Calculated properties

compound, space group, theory, result
monoclinic LiGaSiSe4(1 1 2) surface, Pc, r2SCAN meta-GGA, surface energy σ 0.45 J/m^2
rhombohedral LiBa2Al(BF4)2F6, R3, r2SCAN meta-GGA, E_f -3.66 eV/atom